When an O atom (bonded to 4 Zn; 3.16 Å from the defect) at interstitial H (charge -1; as a hydroxyl; nearest metals Zn at 2.5 Å, Ga at 2.6 Å, Zn at 2.6 Å, Ga at 2.8 Å and In at 2.8 Å) in InGaZnO4 quenched into the amorphous state at 270 K ps⁻¹ is calculated with DFT-r2SCAN (remark: such values missed their lab check; a learned potential made the glass; it may ionize in a larger cell; metals trap two of the electrons, and in HSE06 such forms are almost never as stable as charge +1), the ¹⁷O quadrupole coupling constant (C_Q) is -2.58 MHz and the electric field gradient asymmetry parameter is 0.70.